First-principles data

Compound, Symmetry, Theory, Remark, E_form [eV atom⁻¹]
Ga5Al3Sb2As6, No. 38, TPSS, doubtful: it includes the strain energy of another functional's geometry, -0.31